Calculated properties

compound & symmetry & case & method & result \\
\hline
As$_3$PSe$_6$ & Pm & on the lattice of As3PTe6 & HSE12s & theoretical lowest direct bandgap 0.673 eV \\
RbGaAsH & P3m1 & - & PBEsol & Voigt–Reuss–Hill shear modulus 22.10 GPa; E$_{VRH}$ 54.55 GPa; C$_{11}$ 86.66 GPa; C$_{12}$ 24.12 GPa; C$_{13}$ 17.84 GPa \\